First-principles data

r²SCAN+SOC predicts that a neutral Si vacancy (V_Si) in Cu3SiTe4 in #121 (32-atom cell) has a density of electronic states g(E) within roughly 0.4 eV on either side of the Fermi level of 0.520 states/eV per atom.

OFR2 gives RhAuCu4 in F-43m a density of electronic states g(E) within roughly 0.4 eV on either side of the Fermi level of 0.474 states/eV per atom.

HSE gives a Cd-on-Au substitution (Cd_Au) (site 3 of 4) in Au4In3Sb3 in #156 (8.33% Cd) (remark: doubtful) a density of electronic states g(E) within roughly 0.4 eV on either side of the Fermi level of 0.308 states/eV per atom.

r²SCAN+rVV10 predicts that a neutral Sn vacancy (V_Sn) (next to 3 Ge and 1 Sn) in Sn2GeSi in #187 (32-atom cell) has a density of electronic states g(E) within roughly 0.4 eV on either side of the Fermi level of 0.170 states/eV per atom.

HSE03 gives Sc2Pt3Sn in #164 a density of electronic states g(E) within roughly 0.4 eV on either side of the Fermi level of 0.411 states/eV per atom.

HSE predicts that a neutral Pd-on-Ni antisite defect (Pd_Ni) in a sheet of TaPdNiTe3 (36-atom cell) (remark: doubtful) has a density of electronic states g(E) within roughly 0.4 eV on either side of the Fermi level of 0.242 states/eV per atom.

LAK predicts that a neutral Ru vacancy (V_Ru) (8-fold site) in Sc4Ru3Ga in #166 (32-atom cell) has a density of electronic states g(E) within roughly 0.4 eV on either side of the Fermi level of 0.502 states/eV per atom.

GGA-PBEsol gives ZrGe in #15 a density of electronic states g(E) within roughly 0.4 eV on either side of the Fermi level of 0.367 states/eV per atom.

GGA-PBEsol gives a Pb-on-Mg substitution (Pb_Mg) in MgYAu2 in #194 (1 in 8) a density of electronic states g(E) within roughly 0.4 eV on either side of the Fermi level of 0.521 states/eV per atom.

HSE predicts that a Zr-on-W substitution (Zr_W) (site 2 of 2) in W2Mo7Pt3 in #6 (1 in 4) has a density of electronic states g(E) within roughly 0.4 eV on either side of the Fermi level of 0.642 states/eV per atom.

r²SCAN predicts that substitutional Pd (Pd_W) in body-centered cubic W (1 in 32) has a density of electronic states g(E) within roughly 0.4 eV on either side of the Fermi level of 0.478 states/eV per atom.

r²SCAN gives Zn substituting for In in Rh2PtIn in P4/mmm (1 in 8) a density of electronic states g(E) within roughly 0.4 eV on either side of the Fermi level of 0.829 states/eV per atom.